First-principles data

formula; space group; theory; heat of formation [eV/atom]
hexagonal KAl4O6I; P6/mmm, #191; r²SCAN; -2.5